DFT results

We ran LDA on Se substituting for B (site 4 of 4) in W3CrB4 (space group P1) (1 in 16) and found that its DOS near E$_{F}$ (about ±0.4 eV) is 0.457 states/eV per atom.
We ran HSEsol on CsKPb$_{2}$Bi$_{2}$ (space group No. 8) and found that its DOS near E$_{F}$ (about ±0.4 eV) is 0.086 states/eV per atom.
When a silver atom occupying a gold lattice site in ZrAu (space group No. 123) (1 of 16 replaced) is calculated with r2SCAN, the DOS near E$_{F}$ (about ±0.4 eV) is 0.955 states/eV per atom.
We ran PBEsol on a tin atom occupying a phosphorus lattice site (site 2 of 6) in WMo$_{3}$P$_{6}$As$_{2}$ (space group No. 8) (1 of 18 replaced) and found that its DOS near E$_{F}$ (about ±0.4 eV) is 0.241 states/eV per atom.